Computed values

amorphous In-Ga-Zn-O (In:Ga:Zn = 2:3:1), Ga atom (bonded to 5 O; 2.40 Å from the defect) at interstitial H (charge -1; as a hydroxyl; nearest metals Ga at 2.4 Å, Ga at 2.5 Å, In at 2.6 Å, Ga at 2.7 Å and In at 2.9 Å); DFT-r2SCAN (remark: not checked against measurements; a learned potential made the glass; it may ionize in a larger cell; metals trap two of the electrons, and in HSE06 such forms are almost never as stable as charge +1; without the cell's charged background, about 0.2 eV higher per unit of positive charge; with the core hole its sign may differ); initial-state Ga 1s core-level binding energy shift relative to the Ga average in the defect-free film 0.19 eV; initial-state gallium 1s core-electron binding energy minus that of the same atom without the defect 0.39 eV
the transition state in the aqueous oxidation of the Si-H bond of SiH(CH3)2-H (a cluster model of hydrogen-rich SiC or SiCO) by H2O2, 3 further explicit waters, etchant at 1 mol/L, one-step oxidation; at this point: Si-O forms, H-O forms, Si-H breaks and O-O breaks; ωB97M-V/SMD//B3LYP-D4; Wiberg bond index of the Si–H bond to the leaving group 0.72; IAO charge on the central Si atom 1.12 e; net atomic charge of the leaving H from IAO population analysis -0.16 e; Wiberg bond order of the Si–O bond being formed 0.36
gaseous CClBr2, name: dibromochloromethyl radical; binary-encounter-Bethe (BEB) theory on G0W0 levels//ωB97X-D3(BJ) (remark: not checked against measurements); electron collisional ionisation rate coefficient in a Maxwellian plasma with kT_e = 2 eV 4.3e-16 m³/s; electron collisional ionisation rate coefficient in a Maxwellian plasma with kT_e = 3 eV 3.4e-15 m³/s; electron collisional ionisation rate coefficient in a Maxwellian plasma with kT_e = 5 eV 2.1e-14 m³/s; electron collisional ionisation rate coefficient in a Maxwellian plasma with kT_e = 10 eV 1e-13 m³/s
Langmuir–Hinshelwood step HCOOH* + Br* → HCOO* + HBr* on the (321) surface of Mo precovered with 6.3 Br per nm², lateral cell area: 1.11 nm²; r²SCAN+rVV10//rev-vdW-DF2 (remark: the same calculation in rev-vdW-DF2 missed its lab check on clean surfaces' barriers; the layer rearranges into a higher form than its reference, and a lower one may exist); activation barrier with respect to the separately adsorbed reactants 1.29 eV; reverse reaction barrier with respect to separately adsorbed products 0.04 eV
o-Hf0.5Zr0.5O2(100) on a-SiO2, O vacancy with added 2 H (charge +2; 0.7 Å into the amorphous SiO2 from the interface; nearest its centre are Si at 1.0 Å, O at 1.2 Å and H at 1.6 Å) in a stack; PBEsol on HSE06 geometries (remark: atoms' shifts narrowly missed their lab check; one small model of the interface; the alloy is an ordered stand-in; includes a wider rearrangement of the stack); initial-state Si 2p binding energy shift due to the defect, for a single atom 1.0 Å from the defect centre 0.52 eV; initial-state O 1s binding energy shift due to the defect, for a single atom 1.2 Å from the defect centre 0.56 eV; initial-state O 1s binding energy shift due to the defect, for a single atom 1.8 Å from the defect centre 0.54 eV; initial-state O 1s binding energy shift due to the defect, for a single atom 1.9 Å from the defect centre 0.64 eV; initial-state O 1s binding energy shift due to the defect, for a single atom 2.6 Å from the defect centre 1.75 eV; initial-state Zr 3d binding energy shift due to the defect, for a single atom 2.9 Å from the defect centre 0.54 eV
wurtzite GaN, Fe–Cd complex (Fe_Ga–Cd_Ga), charge 0, spin 2, about C1 symmetry, nucleus: Ga with 4 N at 1.93 to 1.98 Å, 3.18 Å from the atom with the most spin; r²SCAN on HSE06 geometries (remark: the isotropic part lacks core polarization; in a test radical the isotropic part was over 25% off the all-electron value); ⁶⁹Ga isotropic hyperfine coupling 13.8 MHz; axial hyperfine coupling constant b of ⁶⁹Ga (with A∥ = a + 2b) 1.57 MHz
2H-MoS2 (P63/mmc) with Te on 6.25% of the S sites (2.3×10²¹ cm⁻³), bulk layered crystal, periodic array of neutral dopants, at the undoped r2SCAN+rVV10 lattice, no spin-orbit coupling; LAK on r²SCAN+rVV10 geometries (remark: not checked against measurements); cell volume times rms matrix element of the dopant potential between conduction states separated by 1.14 Å⁻¹ and lying 0.02 eV from the band edge 13 eV Å³
planar-constrained hexagonal h-GaN with 8.33% of the cations replaced by Sr and 8.33% by Ge, unstressed, disorder represented by a single Ga40Sr4Ge4N48 quasirandom cell; HSE06 on r²SCAN+rVV10 geometries (remark: not checked against measurements); valence band top measured from that of the wurtzite phase, using anion alignment 0.15 eV; LUMO level relative to the wurtzite phase's LUMO, aligned at the anions -0.13 eV
HNMe2 adsorbed on bare amorphous Al2O3, coverage 0.90 × 10¹⁴ cm⁻², molecular state; r²SCAN+rVV10 (remark: not checked against measurements; one small patch, and a learned potential made the glass); adsorption energy, defined as E(adsorbate/surface) − E(surface) − E(free adsorbate) -1.91 eV
Ru(0001), with a quarter layer of O in hcp hollows (2×2), C atom (bonded to H and 2 C, and to Ru of the surface; one of 2 alike) of intact adsorbed NiCp2, coverage 0.99 per nm²; r²SCAN ΔSCF on r²SCAN+rVV10 geometries (remark: its lab check passed, but had no case like this; partly dissociated, with a bond stretched by over 18%); C 1s core-level binding energy relative to E_F (calibrated against one experimental peak) 283.31 eV
non-crystalline InGaZnO4 formed by cooling at 3 kelvin per picosecond, In atom (bonded to 6 O; 3.49 Å from the defect) at an O vacancy holding one H (charge -1; as H on metal; the missing O was bonded to 3 Ga; nearest metals Ga at 1.7 Å, Ga at 2.0 Å, Ga at 2.2 Å, Ga at 3.0 Å and Zn at 3.3 Å); DFT-r2SCAN (remark: not checked against measurements; a learned potential made the glass; metals trap two of the electrons, and in HSE06 such forms are almost never as stable as charge +1; without the cell's charged background, about 0.2 eV higher per unit of positive charge; with the core hole its sign may differ); initial-state In 1s core-level binding energy shift relative to the In average in the defect-free film -0.21 eV; initial-state indium 1s core-electron binding energy minus that of the same atom without the defect 0.05 eV
Ruddlesden-Popper Sr5Ti4O13 with Ti-site Zr substitution (x = 1/2 per formula unit), zero-stress equilibrium, C2 structure, high-symmetry RP parent axes a ≤ b; PBEsol on r²SCAN+rVV10 geometries (remark: not checked against measurements); average a-axis dynamical effective charge of strontium 2.46 e; mean strontium dynamical effective charge along the b axis 2.46 e; Born effective charge along c averaged over all Sr ions 2.67 e; average a-axis dynamical effective charge of titanium 7.03 e; mean titanium dynamical effective charge along the b axis 7.03 e; Born effective charge along c averaged over all Ti ions 6.27 e